Formula & Case & Functional & Δφ upon adsorption [eV] \\
\hline
MeOH adsorbed on bare Al(111) & coverage 0.91 per nm², intact & r2SCAN+rVV10 & -0.82 \\
Si$_{2}$H$_{6}$ adsorbate on the clean (111) surface of iridium & coverage 0.98 per nm², reacted: split into Si2H2 (on Ir) and 4 × H (on Ir), 4 Si-H bonds opened & r2SCAN+rVV10 & -0.97 \\